Within r2SCAN0, N₆H₂₄Sb₄S₃O₁₂F₁₂ in P3, no. 143 is found to have a calculated minimum direct energy gap of 6.56 eV.
Bi2MoO6 in P21/c was studied in PBE0, where its calculated minimum direct energy gap equals 4.77 eV.